DFT results

Compound & System & Method & Remark & H binding energy relative to interstitial H 4.3 Å into a-SiO$_2$, positive if bound, E$_F$ at the CBM of a-Al$_2$O$_3$ [eV] \\
\hline
V_O + H near the interface of a-Al$_2$O$_3$ on a-SiO$_2$ & within non-crystalline Al$_2$O$_3$, 1.2 Å from interface no. 2 & r²SCAN & one site in one model; not checked against measurements & 1.18 \\